Simulation summary

Within PBEsol, C at the asymmetric 35.4° grain boundary (1 -4 1)/(-11 -4 5) (Σ27) in fcc Cu (lowest arrangement found, 2.46 solute atoms per nm²) (remark: not checked against measurements; the solute changed the boundary's structure) is found to have a segregation energy from its most stable site in bulk Cu (negative if bound) (mean per solute atom) of -1.23 eV.